At the r²SCAN level, marcasite-type As2Ru (Pnnm) shows a highest LO frequency of the IR-active modes of 311 cm⁻¹.
According to r²SCAN, CaF3In (R3m) has a highest LO frequency of the IR-active modes of 437 cm⁻¹.
At the r²SCAN level, CdMg3O4 (Pmmm) shows a highest LO frequency of the IR-active modes of 667 cm⁻¹.
At the r2SCAN and HSE06 level, CuF6Mg2 (P4_2/mnm) shows a highest LO frequency of the IR-active modes of 620 cm⁻¹.
According to r2SCAN+U and HSE06, CaFe3O13P3 (P2_1/m) has a highest LO frequency of the IR-active modes of 1244 cm⁻¹.
At the r2SCAN and HSE06 level, ClEuO3Ti (C2/m) shows a highest LO frequency of the IR-active modes of 796 cm⁻¹.
According to r²SCAN, BaMgO5Y2 (Immm) has a highest LO frequency of the IR-active modes of 851 cm⁻¹.
At the r2SCAN+U and HSE06 level, CoO5Ti2 (C2/c) shows a highest LO frequency of the IR-active modes of 882 cm⁻¹.